CsKCa2Sb2 [P4mm] was studied in LDA+SOC, where its elastic Debye temperature equals 154.4 K.